Computed values

1. Re(0001)/Ca-terminated CaZrO₃(010) stack: r²SCAN+rVV10 metal–substrate distance 2.31 angstrom
2. Sr₃P₄(110) (Fdd2)/BaO(100) (Fm-3m) junction: r²SCAN+rVV10 interfacial work of separation 0.528 J/m^2, minimum interfacial distance 2.43 angstrom, interfacial dipole energy 1.43 eV
3. I-42d AgGaTe2(110) on C2/m AlNbO4(20-1), fit 3: r²SCAN+rVV10 with HSE06 band edges valence band offset (AgGaTe₂ relative to AlNbO₄) 2.00 eV, conduction band offset (AgGaTe₂ relative to AlNbO₄) -2.06 eV
4. 1L MoSi₂N₄/Ta(111) interface: r²SCAN+rVV10 work of separation without relaxation 0.618 J/m^2, interlayer spacing at the contact 2.53 angstrom, work function Φ of the contact 3.94 eV, ΔE_vac on adding the sheet -0.530 eV